First-principles data

Crystal & Space group & System & Functional & Enthalpy relative to the P-3m1 structure [meV/atom] \\
\hline
cobalt disilicide & I4/mmm, No. 139 & pressure: 4 GPa & GFN1-xTB (tight binding) & 100.2 \\